{"formula": "Ru", "sg": "P6₃/mmc", "case": "substitutional Re atom (ReRu)", "xc": "r2SCAN meta-GGA", "ΔV_rel, 216-site supercell [Å^3]": 1.2, "shortest defect–Ru distance [Å]": 2.64, "Bader charge on the Re point-defect atom [e]": 0.35}
{"formula": "reduced-density amorphous InGaZnO₄ (ρ = 4.75 g cm⁻³)", "case": "O atom (bonded to 1 In and 2 Zn at 1.90 to 2.01 Å), defect-free, quenched sample 2", "xc": "r²SCAN with semicore states", "remark": "such values missed their lab check; a learned potential made the glass", "electric quadrupole coupling constant C_Q of the O-17 nucleus [MHz]": 4.01}
{"formula": "dissociative attachment process e + C₂F₅CN → F⁻ + CF₃CFCN in the gas phase", "case": "parent molecule: pentafluoropropionitrile", "xc": "PBE0-D3(BJ)//ωB97X-D3(BJ)", "remark": "not checked against measurements", "Eth (thermochemical, 0 K) [eV]": 1.08}
{"formula": "gas-phase ion-pair formation e⁻ + Ir(Me-amd) → Ir⁻ + Me-amd⁺ (rearranged) + e⁻", "case": "Me-amd: N,N'-dimethylacetamidinato", "xc": "B2GP-PLYP-D3(BJ)//ωB97X-D3(BJ)", "remark": "not checked against measurements", "Eth (thermochemical, 0 K) [eV]": 9.88}
{"formula": "capture of a free electron by vapor-phase InF(NH₂) with dissociation to InF⁻ + NH₂", "xc": "r²SCAN-D4//ωB97X-D3(BJ)", "remark": "not checked against measurements", "Eth (thermochemical, 0 K) [eV]": 0.54}
{"formula": "OH- and NH-terminated β-Si₃N₄(0001) (6.0 OH/nm², 6.0 NH/nm²)", "case": "reaction O-H* + RuCpEt(CO)2 → O-RuEt(CO)2* + CpH (RuCpEt(CO)2 = dicarbonyl(cyclopentadienyl)(ethyl)ruthenium), 1.50 nm² cell, gas at 10 Pa", "xc": "transition-state theory on rev-vdW-DF2//r²SCAN+rVV10", "remark": "this method missed its lab check on sticking probabilities; the slab has a lower form; with estimated vibrations", "log₁₀ of the net reaction rate per surface site (s⁻¹) at 150 °C, side reactions ignored": -13.7, "log₁₀ of the net reaction rate per surface site (s⁻¹) at 250 °C, side reactions ignored": -11.2, "log₁₀ of the net reaction rate per surface site (s⁻¹) at 350 °C, side reactions ignored": -9.6, "log₁₀ of the net reaction rate per surface site (s⁻¹) at 450 °C, side reactions ignored": -8.4}
{"formula": "HfZrO4", "sg": "P21", "case": "Ge on Zr's site, an ordered alloy", "xc": "DD-RSH-CAM", "minimum Ge–O interatomic distance in charge state +2 [Å]": 1.81, "magnitude of the Ge displacement from its lattice site for defect charge +2 [Å]": 0.36, "minimum Ge–O interatomic distance in charge state 0 [Å]": 1.85, "magnitude of the Ge displacement from its lattice site for defect charge 0 [Å]": 0.24, "minimum Ge–O interatomic distance in charge state -2 [Å]": 1.94, "magnitude of the Ge displacement from its lattice site for defect charge -2 [Å]": 0.31}
{"formula": "reaction Ni(dmap)2(g) + H2(g) → Ni(s) + 2 CH3CHCHN(CH3)CH3(g) + 2 H2O(g)", "case": "dmap: 1-dimethylamino-2-propoxide", "xc": "ωB97M(2) with measured sublimation enthalpies", "remark": "the same calculation in ωB97M-V missed its lab check", "ΔH_rxn(298 K) [eV]": 1.03}
{"formula": "β-Ga2O3", "sg": "C2/m", "case": "N on O's site, threefold (two tetrahedral Ga neighbors) O site, charge -1", "xc": "DFT (PBEsol)", "on-site spring constant k_min of nitrogen in the most compliant direction [eV/Å²]": 3.7, "N self-force constant in the principal direction of intermediate stiffness [eV/Å²]": 31.7, "largest eigenvalue of the on-site force-constant matrix of N [eV/Å²]": 33.2}
{"formula": "SiO₂(101) (α-cristobalite, OSiMe3: 2.4 nm⁻², OH: 2.4 nm⁻²)", "case": "F atom (in F2N; bonded to N; one of 2 alike) of reacted NF3 (split into CH3F2N (with CH3 from the slab, with no bond to the surface) and F (on Si)), coverage 0.61 per nm²", "xc": "r²SCAN on r²SCAN+rVV10 geometries", "remark": "one of several forms of this termination; other products may be lower", "initial-state Bader charge of F (no core hole) [e]": -0.37, "Bader charge of F with the core hole (hole charge included) [e]": 0.17, "change in adsorbate Bader electron population from the ground state to the core-hole state (overestimates electron transfer)": 0.26}
{"formula": "N on O's site in amorphous Ga-Zn oxide (Ga:Zn = 1:1)", "case": "at an O site originally bonded to Ga at 1.91 Å, Zn at 1.98 Å, Zn at 2.00 Å, Zn at 2.02 Å", "xc": "r2SCAN meta-GGA", "remark": "a learned potential made the glass; not checked against measurements, and a related check on crystals missed; the RPA puts such levels lower in energy; one site in one model", "(+/−) defect level below the bottom of the conduction band [eV]": 0.69}
{"formula": "MoOI₂ on Si-terminated Mo₃Si(110)", "xc": "rev-vdW-DF2", "remark": "this method missed its lab check", "adsorption energy E_ads (negative = bound) [eV]": -4.75, "E_f (vs. Mo(s), HI(g), H₂O(g), H₂(g)) [eV]": -3.80}
{"formula": "antipolar o-ZrO₂ (Pbca) with 18.8% La cation substitution compensated by 4.69% vacancies on the O sublattice", "case": "stress-free, one quasi-random Zr26La6O61 cell", "xc": "r²SCAN+rVV10", "effective coordination number of La": 7.1, "mean bond length at La sites [Å]": 2.440, "effective coordination number of Zr": 6.4, "mean bond length at Zr sites [Å]": 2.143, "effective coordination number of O": 3.2, "mean bond length at O sites [Å]": 2.164}
{"formula": "the gas-phase dissociative electron attachment e⁻ + BOI → BI⁻ + O", "xc": "CCSD(T)//ωB97X-D3(BJ)", "remark": "not checked against measurements", "Eth (thermochemical, 0 K) [eV]": 7.81}
{"formula": "4H-SiC (P63mc) with Sb on 1.56% of the C sites (7.6×10²⁰ cm⁻³)", "case": "periodic array of neutral dopants, site beside 4 Si (hexagonal), at the undoped r2SCAN lattice, site symmetry 3m, no spin-orbit coupling", "xc": "LAK on r²SCAN geometries", "remark": "not checked against measurements; another form is close in energy, and other methods may prefer it; the Fermi level is uncertain", "EF − E_CBM [eV]": 0.293}
{"formula": "reaction 3 IrCp(CO)2(g) + 5 SiH3N(CH3)2(g) → Ir3Si5(s) + 4 CpH(g) + 5 HCN(g) + 6 CO(g) + 31/2 H2(g)", "xc": "rev-vdW-DF2", "remark": "this method missed its lab check, putting depositions too far uphill", "ΔEel for the reaction [eV]": 11.65, "free energy change of the reaction at 200 °C, 1 bar of each gas [eV]": -4.82, "free energy change of the reaction at 300 °C, 1 bar of each gas [eV]": -7.66, "free energy change of the reaction at 400 °C, 1 bar of each gas [eV]": -10.51}
{"formula": "loss of H⁺ from [Al(HO₂)(H₂O)₅]²⁺ to form [Al(HO₂)(OH)(H₂O)₄]⁺ in aqueous solution", "case": "ligand, in any protonation state: peroxide", "xc": "ωB97M-V/C-PCM//B3LYP-D4 with no outer waters and a literature proton hydration energy", "remark": "the same calculation in ωB97M-V/SMD missed its lab check", "acid dissociation constant (pKa) at 25 °C": -4.4}
{"formula": "the gas-phase dissociative electron attachment e⁻ + TiCpBr3 → TiCpBr2⁻ + Br", "xc": "PBE0-D3(BJ)//ωB97X-D3(BJ)", "remark": "not checked against measurements", "Eth (thermochemical, 0 K) [eV]": 1.28}
{"formula": "Si₂₂C₂₂O₃₃H₆₆ model of organosilicate glass (SiCOH) with a methyl-to-silicon ratio of 1", "case": "reaction Si-CH3 + H2O → Si-OH + CH4 of one molecule with one Si-CH3 bond, at one 1.84 Å bond picked as typical, with the attacked Si bonded to 3 O and 1 C, and the leaving C to 3 H and 1 Si at angles of 111°, 111° and 111° to the bond, in the product", "xc": "r²SCAN+rVV10", "remark": "the glass is a bond-switching model", "q_Bader(attacked Si) [e]": 3.27, "Bader charge on the O atom of the molecule [e]": -1.47}
{"formula": "O2 adsorbed on Rh(111)", "xc": "rev-vdW-DF2", "remark": "some starts fell apart, so it may be short-lived", "change in zero-point energy upon adsorption [eV]": 0.04, "net charge of the adsorbed species by Bader analysis [e]": -0.73, "ΔWF on adsorption, 1.01 nm² per adsorbate [eV]": 0.24, "ω_max of the adsorbate (harmonic) [cm-1]": 662}
{"formula": "gas-phase dissociative ionization e⁻ + CF3CF=CHF → CF3CFCF⁺ (rearranged) + H + 2 e⁻", "case": "parent molecule: (Z)-1,2,3,3,3-pentafluoropropene", "xc": "r²SCAN-D4//ωB97X-D3(BJ)", "Eth (thermochemical, 0 K) [eV]": 12.01}
{"formula": "[MoOCl₂(OH)(H₂O)₂] dissolved in water", "case": "distorted octahedral, doublet", "xc": "B3LYP-D4/C-PCM with no outer waters", "minimum Mo–Cl bond length [Å]": 2.358, "max. Mo-Cl bond distance [Å]": 2.420, "bond length R(Mo–O_oxo) [Å]": 1.672, "d(Mo–OH) [Å]": 1.931, "length of the shortest Mo–OH₂ bond [Å]": 2.172, "maximum Mo–O distance to coordinated water [Å]": 2.379}
{"formula": "polar Pca2₁ phase of HfO₂ with 6.25 cat.% Mg and compensating vacancies on 3.12% of O sites", "case": "stress-free, one quasi-random Hf30Mg2O62 cell", "xc": "DFT-LDA", "remark": "not checked against measurements", "computed band gap (counting any defect levels) [eV]": 3.82}
{"formula": "second intermediate in the aqueous cleavage of the Si-Si bond of Si(OH)-Si across the dimer of a nine-atom cage cut from Si(100) and capped with H (a cluster model of silicon) by HF2⁻", "case": "3 further explicit waters, etchant at 1 mol/L, associative path; at this point: with the bond broken and a new group on the center", "xc": "ωB97M-V/SMD//B3LYP-D4", "partial charge on the central Si from IAO population analysis [e]": 1.15, "charge of the departing Si atom in the intrinsic atomic orbital basis [e]": -0.43, "Si-F WBO (newly formed bond)": 0.61}